DFT results

With BLYP, we obtain for Ga4Se2TeS3 (space group P1) (remark: doubtful: it includes the strain energy of another functional's geometry) an enthalpy of mixing ΔH_mix from the Imm2 end members Ga₂SeTe₂ and Ga₂SeS₂ of 19.84 meV per atom.